Calculated properties

r2SCAN, from the optical spectrum gives TiW4 (space group R-3m, #166) a plasma energy of the free electrons of 5.30 eV.
Boltzmann equation in PET-MAD, on a structure that the potential relaxed and DFT didn't gives CdAl2SnP4 (space group P-4, #81) (temperature: 300) a share of the lattice thermal conductivity that is tunnelling between modes at 300 K by the Boltzmann equation in a learned potential of 1.58 %, a share of the heat-carrying phonons' scattering that is by four-phonon collisions at 300 K by the Boltzmann equation in a learned potential of 9.5 %, a free path beyond which half of the heat is carried at 300 K by the Boltzmann equation in a learned potential of 221.9 nm, a lattice thermal conductivity along a at 300 K by the Boltzmann equation in a learned potential of 14.87 W/(m K), a lattice thermal conductivity along b at 300 K by the Boltzmann equation in a learned potential of 14.87 W/(m K) and a lattice thermal conductivity along c at 300 K by the Boltzmann equation in a learned potential of 8.18 W/(m K).